DFT results

According to r2SCAN+rVV10, tetragonal Sr2Bi (space group #139) has a percent change of axes for 1 percent of volume (a) of 0.40 and a percent change of axes for 1 percent of volume (c) of 0.20.
At the r2SCAN level, La2ZnO4 (space group Pnma) shows a highest phonon frequency of 673 cm-1, a highest longitudinal phonon frequency at gamma of 673 cm-1, a mean phonon frequency of 271 cm-1, a Debye temperature of the mean phonon frequency of 520 K, a widest phonon gap of 22 cm-1 and a zero point energy of 50.4 meV/atom.
According to r2SCAN+rVV10 and r2SCAN, orthorhombic Ba2ZnP2 (space group #36) has a largest shear thickness coupling k2 of 11.5 %, a largest clamped film e31f of 0.86 C/m² and a largest harvesting figure of 5.0 GPa.
At the r2SCAN level, tetragonal Ta4NiP (space group #124) shows a phonon energy below which half of the resistivity at 77 K lies of 14 meV.
According to r2SCAN, rhombohedral AuCrS2 (space group #166) has a mean on site force constant (Au) of 114 N/m, a mean on site force constant (Cr) of 209 N/m and a mean on site force constant (S) of 190 N/m.
According to r2SCAN, Ba3Sc2H2O5 (space group I4/mmm) (at 300 K) has a median free path (heat carriers) of 78 nm, a median speed (heat carriers) of 2.6 km/s and a median lifetime (heat carriers) of 27 ps.
At the r2SCAN+U level, monoclinic SrMo3O6(PO4)2 (space group #11) shows a rms displacement along one axis at 0 K (Sr) of 0.044 Å, a rms displacement along one axis at 0 K (Mo) of 0.034 Å, a rms displacement along one axis at 0 K (P) of 0.039 Å and a rms displacement along one axis at 0 K (O) of 0.062 Å.
According to r2SCAN+SOC, holes in tetragonal CdZnGe2P4 (space group #82) has a highest power factor over relaxation time (300 K) of 15 ×10¹⁰ W/(m K² s), a highest power factor over relaxation time (600 K) of 45 ×10¹⁰ W/(m K² s) and a highest power factor over relaxation time (900 K) of 77 ×10¹⁰ W/(m K² s).
According to r2SCAN, RbSbB2O6 (space group Cc) has an elastic constant (C46) of 30.9 GPa.
At the r2SCAN and r2SCAN+rVV10 level, zero-dimensional perovskite Cs4PbBr6 (space group R-3c) shows a highest polar longitudinal frequency of 131 cm-1.
At the r2SCAN level, rhombohedral Y2CoIr3 (space group #166) shows a sizes of spin moments (with spin-orbit coupling, Co) of 1.74 μB.
At the r2SCAN+SOC level, electrons in NaMg(SO4)F·2H2O (space group P21/m) shows a Seebeck coefficient at 600 K (doping 1e+18 per cm³) of -500 μV/K, a Seebeck coefficient at 600 K (doping 1e+19 per cm³) of -305 μV/K and a Seebeck coefficient at 600 K (doping 1e+20 per cm³) of -129 μV/K.
At the HSE06+SOC level, electrons in TeO2 (space group Fdd2) shows a Seebeck coefficient at 900 K (doping 1e+18 per cm³) of -638 μV/K, a Seebeck coefficient at 900 K (doping 1e+19 per cm³) of -441 μV/K, a Seebeck coefficient at 900 K (doping 1e+20 per cm³) of -258 μV/K and a Seebeck coefficient at 900 K (doping 1e+21 per cm³) of -141 μV/K.
According to r2SCAN+U, orthorhombic FeHfF6 (space group #71) has a sizes of spin moments (with spin-orbit coupling, Fe) of 3.51 μB.
At the r2SCAN level, Ag2ZnSiSe4 (space group I-4) (at 300 K) shows a median free path (heat carriers) of 4.7 nm, a median speed (heat carriers) of 1.3 km/s and a median lifetime (heat carriers) of 4.1 ps.
According to r2SCAN+rVV10 and r2SCAN, monoclinic Ag2In2SiSe6 (space group #9) has an elastic constant (C11) of 63.7 GPa, an elastic constant (C12) of 28.7 GPa, an elastic constant (C13) of 20.2 GPa, an elastic constant (C22) of 51.9 GPa, an elastic constant (C23) of 26.4 GPa and an elastic constant (C33) of 62.9 GPa.